crystal & symmetry & system & method & remark & result \\
\hline
zinc-blende GaAs & F-43m & B on Ga's site next to interstitial H, charge 0, spin 1/2, about C3v symmetry, nucleus: Ga with 4 As at 2.44 to 2.46 Å, 5.95 Å from the atom with the most spin, mean of 3 alike & DD-PBE0 on HSE06 geometries & the isotropic part lacks core polarization & Fermi contact term for ⁶⁹Ga 46.0 MHz; ⁶⁹Ga anisotropic hyperfine parameter b (A∥ = a + 2b) 3.79 MHz \\
amorphous In-Ga-O with In:Ga = 2:1 & - & Ga atom (bonded to 4 O; 3.52 Å from the defect) at interstitial H (charge -1; as a hydroxyl; nearest metals Ga at 2.4 Å, In at 2.5 Å, In at 2.7 Å, In at 2.9 Å and In at 3.0 Å) & r2SCAN meta-GGA & such values missed their lab check; a learned potential made the glass; the structure isn't a minimum in HSE06; it may ionize in a larger cell; metals trap two of the electrons, and in HSE06 such forms are almost never as stable as charge +1 & ⁷¹Ga quadrupole coupling C_Q (eQV_zz/h) 15.9 MHz; EFG asymmetry parameter η 0.84 \\
gaseous Co(NMe2) & - & name: (dimethylamido)cobalt & binary-encounter-Bethe (BEB) theory on G0W0 levels//ωB97X-D3(BJ) & not checked against measurements; a ground state's spin is unsure; spin-contaminated & kiz (Maxwellian, Te = 2 eV) 9.4e-16 m³/s; kiz (Maxwellian, Te = 3 eV) 5e-15 m³/s; kiz (Maxwellian, Te = 5 eV) 2.4e-14 m³/s; kiz (Maxwellian, Te = 10 eV) 1.1e-13 m³/s \\
wurtzite ZnO(0001) with a bridging hydroxyl coverage of 5.6 OH/nm² & - & reaction OH* + MeOH → OMe* + H2O (surface group's replacement), slab model with a 1.08 nm² lateral cell & r2SCAN+rVV10 & not checked against measurements; the polar slab has an unscreened field; the product isn't quite the equation's & energy of the separated products relative to the separated reactants 0.14 eV; ΔE_rxn from the separated reactants to the adsorbed products, prior to desorption -1.24 eV; E_des of the gaseous product 1.39 eV \\
m-hafnium oxide & - & N_{O}-N_{O} pair, O sites with 3 Hf ligands, mean bond length 2.08 Å, and 3 Hf ligands, mean bond length 2.08 Å, net spin moment 1 μB when the charge is +3 and 2 μB when it is +2, metastable geometry at charge +2 & HISS & it has rearranged away from the named sites; such values missed their lab check & emission bandwidth at 0 K for electron capture by a center of charge +3 0.56 eV \\
4H-silicon carbide & No. 186 & V_{C}-P_{C} pair, at the h site of C and the k site of C, spin moment 0 μB in charge state +1 and 1 μB in charge state 0 & HISS & one charge is never the lowest (negative U) & mass-weighted displacement ΔQ between charge states +1 and 0 2.02 amu^½ Å; ΔR_max between charge states +1 and 0 0.24 angstrom \\
amorphous In-Ga-O with In:Ga = 1:1 & - & Ga atom (bonded to 4 O; 3.00 Å from the defect) at an O vacancy (charge 0; the missing O was bonded to 1 In and 2 Ga; nearest metals In at 1.5 Å, Ga at 1.8 Å, Ga at 2.5 Å, Ga at 3.0 Å and Ga at 3.6 Å) & r2SCAN meta-GGA & such values missed their lab check; a learned potential made the glass & ⁷¹Ga quadrupole coupling C_Q (eQV_zz/h) -5.9 MHz; EFG asymmetry parameter η 0.89 \\
α-Al₂O₃(0001) (hydroxylated, 15.3 μ-OH nm⁻²) & - & etch step *Al + *OH + HF(g) + HF(g) → *Al-F + HF(g) + H2O(g) (HF turning OH into H2O, with a second HF as the proton's relay), periodic surface cell, 1.37 nm² in area & RPBE//r2SCAN+rVV10 & not checked against measurements; a barrierless path may exist; a better way to the gas may need less; a higher saddle may lie on the way; a lower path may exist; a surface atom is also pulled from its site; the saddle covers only a later part of the step & highest overall barrier between any state and a later state, with the desorption step counted 1.86 eV \\
ruthenium aluminide & No. 221 & step kink (step edge ∥ [11̄1]) on the (110) surface, unreconstructed (6 5 2̄) vicinal slab, 8.6 Å between kinks, 8.0 Å terraces, kink with a surplus of 0.5 Al atoms relative to the crystal and its terraces, average of all 10-fold coordinated Al (neighbours within 3.09 Å) & DFT (PBEsol) & - & displacement Δz from the ideal bulk site along the outward normal of the vicinal surface -0.02 angstrom; average bond length change relative to bulk -0.6 % \\
cubic rocksalt (B1) GaN with magnesium and tin substituting 12.5% and 12.5% of the cations, respectively & - & unstressed, disorder represented by a single Ga₃₆Mg₆Sn₆N₄₈ quasirandom cell & DFT-LDA & the same calculation in r2SCAN+rVV10 missed its lab check & energy difference from the wurtzite phase, E − E_wurtzite 609.7 meV per formula unit \\
SiH3SiH2 adsorbed on Si-terminated tetragonal MoSi2(112) precovered with 16.9 F per nm² & - & 1.24 nm² cell & rev-vdW-DF2 & the surface itself rearranges; the layer rearranges into a higher form than its reference, and a lower one may exist; the layer has a lower arrangement that the search missed; may include a further rebuilding of the surface & net charge of the adsorbed species by Bader analysis 0.37 e; work function change upon adsorption, ΔΦ -0.34 eV; highest unscaled harmonic adsorbate frequency ω_max 2194 cm⁻¹ \\
wurtzite gallium nitride & - & Beᵢ-B_{Ga} pair, charge 0, C1 but nearly Cs symmetry, local vibrational mode: the 2nd highest of 13 & PBEsol at r2SCAN's lattice & - & harmonic frequency ω 984 cm⁻¹ \\